amorphous In-Ga-Zn oxide (In:Ga:Zn = 4:2:3), O atom (bonded to 2 In and 1 Zn; 3.82 Å from the defect) at an O vacancy (charge +2; the missing O was bonded to 1 In, 1 Ga and 2 Zn; nearest metals Zn at 2.1 Å, In at 2.5 Å, Ga at 2.6 Å, Zn at 2.7 Å and Zn at 3.5 Å) by LAK on r2SCAN geometries (remark: such values missed their lab check; a learned potential made the glass; includes a lasting rearrangement of the glass) -> quadrupole coupling C_Q of ¹⁷O 4.82 MHz
a-In–Ga–Zn–O with cation ratio In:Ga:Zn = 5:1:3, O atom (neighbours Ga at 1.89 Å (which has 5 O), In at 2.11 Å (4 O), In at 2.42 Å (6 O), In at 2.61 Å (6 O); 2.82 Å from the defect) at an O vacancy holding one H (charge -1; as H on metal; the missing O was bonded to 2 In, 1 Ga and 1 Zn; nearest metals In at 1.8 Å, In at 1.9 Å, In at 2.7 Å, In at 3.3 Å and Ga at 3.6 Å) by LAK ΔSCF on r2SCAN geometries (remark: not checked against measurements; a learned potential made the glass; it may ionize in a larger cell; metals trap two of the electrons, and in HSE06 such forms are almost never as stable as charge +1; without the cell's charged background, about 0.2 eV higher per unit of positive charge) -> core-level O 1s binding-energy shift (relative to its element's mean in the defect-free film) -1.14 eV
rutile stannic oxide (P42/mnm), substitutional fluorine impurity at the oxygen site next to a substitutional aluminum impurity at the tin site, in its lowest form at each charge by hybrid DFT (HSE06) (remark: its two charges lie on unlike sites or axes; not checked against measurements) -> transition level above valence band (+1/0) 0.37 eV, pressure coefficient of the transition level's height above the valence band (+1/0) -5 meV/GPa, pressure coefficient of the transition level's depth below the conduction band (+1/0) 60 meV/GPa
gaseous HfPh(OMe)3, name: trimethoxo(phenyl)hafnium by binary-encounter-Bethe (BEB) theory on Hartree-Fock orbitals with an ωB97M-V threshold (remark: not checked against measurements; Hartree-Fock's electronic state may differ from DFT's) -> electron-impact ionization rate coefficient (Maxwellian electrons, kT = 2 eV) 9.3e-16 m³/s, electron-impact ionization rate coefficient (Maxwellian electrons, kT = 3 eV) 6.4e-15 m³/s, electron-impact ionization rate coefficient (Maxwellian electrons, kT = 5 eV) 3.9e-14 m³/s, electron-impact ionization rate coefficient (Maxwellian electrons, kT = 10 eV) 2e-13 m³/s
4H-silicon carbide (P63mc), substitutional indium impurity at the carbon site, 4H polytype, hexagonal (h) C site, charge +2, 3 unpaired electrons, no free-carrier scattering, 1e20 defects/cm³, averaged over directions by PBEsol (partly with r2SCAN force constants) + T-matrix and Boltzmann transport (remark: the same calculation in r2SCAN missed its lab check on dopants that give free carriers; the defect's scattering is probably a little low; leaves out scattering by the defect's spin or reorientation; from a small supercell, whose images affect the defect strongly) -> lattice thermal conductivity at 200 K 185 W/(m K), lattice thermal conductivity at 400 K 111 W/(m K), lattice thermal conductivity at 600 K 82.7 W/(m K)
dissociation of adsorbed SiCl4 into adsorbed SiCl3 and Cl on Ni/Si-terminated NiSi(010) (b < a < c setting) by r2SCAN+rVV10//rev-vdW-DF2 (remark: the same calculation in rev-vdW-DF2 missed its lab check) -> activation barrier from the adsorbed reactant 0.51 eV, energy of the transition state relative to the gas-phase reactant 0.05 eV
reaction Mo(HN(CH3)2)(N(CH3)2)2(NH)* → Mo(N(CH3)2)2(NH)* + HN(CH3)2* on Mo/N-terminated β-Mo2N(001) by rev-vdW-DF2 (remark: this method puts whole depositions too far uphill) -> reaction energy (each species adsorbed separately) -0.30 eV
the reaction Ta(CH3)2(NH3)Cl2* → Ta(CH3)2Cl2* + NH3* on N-terminated ε-TaN(10-11) by harmonic transition-state theory on r2SCAN+rVV10//rev-vdW-DF2 (remark: the same calculation in rev-vdW-DF2 missed its lab check on barriers; a stray imaginary mode, so a lower structure may lie near) -> log10 of the forward rate constant in s⁻¹ (200 °C) 4.2, log10 of the forward rate constant in s⁻¹ (300 °C) 5.8, log10 of the forward rate constant in s⁻¹ (400 °C) 7.0, log10 of the backward rate constant in s⁻¹ (300 °C, per site at unit coverages) -1.6
gas-phase ion-pair formation e⁻ + SnMe(NMe2)2 → SnMe(NMe2)⁺ + NMe2⁻ + e⁻ by r2SCAN-D4//ωB97X-D3(BJ) (remark: not checked against measurements) -> thermochemical threshold energy at 0 K 7.95 eV
Al(CH3)2Cl* → Al(CH3)Cl* + CH3* on Al/Ni-terminated NiAl(110) by harmonic transition-state theory on r2SCAN+rVV10//rev-vdW-DF2 (remark: the same calculation in rev-vdW-DF2 missed its lab check on barriers) -> log10 of the forward rate constant in s⁻¹ (200 °C) 9.8, log10 of the forward rate constant in s⁻¹ (300 °C) 10.3, log10 of the forward rate constant in s⁻¹ (400 °C) 10.6, log10 of the backward rate constant in s⁻¹ (300 °C, per site at unit coverages) 8.9, log10 of the reaction probability per collision from the gas (300 °C) 0.0
α-quartz SiO2(10-10) with 7.6 vicinal silanols per nm², reaction O-H* + HfCl4 → O-HfCl3* + HCl (first ligand exchange), 1.31 nm² cell by HSE06-D3(BJ)//r2SCAN+rVV10 (remark: r2SCAN+rVV10 missed its lab check on barriers; a lower path may exist) -> activation barrier (from the adsorbed state) 0.76 eV, transition-state energy (relative to the separated reactants) -0.31 eV, reverse barrier (from the adsorbed products) 0.09 eV, overall barrier (largest rise from any state to a later one, desorption included) 0.76 eV
Cu diffusion along the Σ3 (111)[1-10] symmetric tilt grain boundary in fcc Al by RPBE (remark: the same calculation in r2SCAN missed its lab check) -> segregation energy from its most stable site in bulk Al (negative if bound) 0.01 eV
the reaction CCHCHCO* → CCCHCO* + H* on W(110) by rev-vdW-DF2 (remark: not checked against measurements) -> reaction energy (each species adsorbed separately) 0.02 eV
gas-phase reaction In(OiPr)3 + H2S → In(OiPr)2(SH) + iPrOH by transition-state theory on ωB97M-V//PBE0-D3(BJ) (remark: not checked against measurements; the reactants first form a complex; the barrier from the reactants' complex may be much higher) -> log10 of the rate per molecule in s⁻¹ under 100 Pa of the co-reactant (200 °C) 6.5, log10 of the rate per molecule in s⁻¹ under 100 Pa of the co-reactant (300 °C) 5.8, log10 of the rate per molecule in s⁻¹ under 100 Pa of the co-reactant (400 °C) 5.3
wurtzite ZnO (P63mc), Zr on Zn's site by DD-RSH-CAM + a hydrogenic model with r2SCAN's band mass (remark: less sure for a partly filled d or f shell; the host's gap may be too wide) -> transition level above valence band (+2/+1) 3.81 eV, transition level below conduction band (+2/+1) 0.13 eV, transition level above valence band (+1/0) 3.91 eV, transition level below conduction band (+1/0) 0.03 eV
ZrO2 + 6.25 at.% Ge (cation basis), orthorhombic Pbca, antipolar, clamped to the polar phase's (111) plane at 0% biaxial strain, in its own lowest orientation, one quasi-random Zr30Ge2O64 cell by DFT (LDA) (remark: not checked against measurements) -> shortest edge of the pseudocubic cell 4.982 Å, middle edge of the pseudocubic cell 5.026 Å, longest edge of the pseudocubic cell 5.205 Å